clean (111) surface of rhodium, surface Rh atom (bonded to 9 Rh, and to O and C of the adsorbate; level with the adsorbate-free surface's top heavy atom) beside the adsorbed product of the step CoCp(CO)2 → Co(C5H5)(CO)* + CO*, at a coverage of 1.01/nm² by RPBE ΔSCF on r²SCAN+rVV10 geometries (remark: its lab check passed, but had no case like this; the product may have lower forms) -> Rh 3d5/2 binding energy (referenced to the Fermi level, calibrated to one measured line) 307.02 eV, rhodium 3d5/2 core-electron binding energy shift (ΔCEBE) from the same level in the substrate -0.20 eV